* monoclinic HfO2, iridium atom occupying a hafnium lattice site, charge -2, spin 1/2, about C1 symmetry, nucleus: Hf with 7 O at 2.05 to 2.27 Å and 1 Ir at 2.85 Å, 2.85 Å from the atom with the most spin: HSE06 (remark: this charge is never the stable one) Voronoi spin population of the atom -0.005 electrons, atomic d spin population ρd (PAW sphere) -0.003 electrons
* 4H-SiC in P63mc, F on C's site next to vanadium (V, which isn't a vacancy) on Si's site, 4H polytype, charge -1, spin 3/2, on the hexagonal site of Si and the quasi-cubic site of C, about Cs symmetry, nucleus: Si with 4 C at 1.84 to 1.91 Å, 3.17 Å from the atom with the most spin, mean of 2 alike: HSE06 Voronoi spin population of the atom 0.011 electrons, spin-up minus spin-down s occupation in the atom's PAW sphere 0.003 electrons, l = 1 component of the spin population in the atom's PAW sphere 0.005 electrons